DFT results

crystal; symmetry; theory; remark; B0 [GPa]
NdSiO; C2/m; SevenNet-0 (machine-learned potential); not the ground state; 74